Task: estimate the LDA result for a neutral As-site vacancy (site 1 of 3) in ordered In0.6Al0.4As in C2/m, #12 (periodic cell with 30 atoms).
Answer: mean density of states in a window of roughly ±0.4 eV centred on E_F 0.377 states/eV per atom

Task: estimate the HSE06 result for Ti2Fe in I4/mmm, #139 (remark: doubtful: it includes the strain energy of another functional's geometry).
Answer: formation enthalpy 0.08 eV per atom